First-principles data

crystal & theory & remark & result \\
\hline
the gas-phase reaction BMe2(NMe2) → BMe(NMe2) + Me & ωB97M-V//PBE0-D3(BJ) & not checked against measurements & bond dissociation enthalpy at 298 K 433.2 kJ/mol; Gibbs energy of reaction at 298 K and 1 bar 384 kJ/mol; Gibbs energy of reaction at 500 K and 1 bar 349 kJ/mol; Gibbs energy of reaction at 700 K and 1 bar 315 kJ/mol \\
gas-phase reaction Si(NEt2)(OMe)3 → Si(NEt2)(OMe)2 + OMe & r2SCAN-D4//PBE0-D3(BJ) & not checked against measurements & bond dissociation enthalpy at 298 K 473.5 kJ/mol \\